- Ba2ZrPbO6 (I4/m): PBEsol calculated smallest direct gap 2.188 eV
- Zn$_2$MgS$_2$Se (Imm2), in the CdZn$_2$S$_2$Se lattice: PBEsol hole conductivity effective mass (directional harmonic mean) 0.415 m_0
- elpasolite Cs2KInF6 (Fm-3m): PBEsol average volume per atom 20 Å³ per atom
- In2GaAlO6 (P-6m2), at 8 GPa: GW (G0W0 from PBEsol) calculated E$_{gap}$ 4.2 eV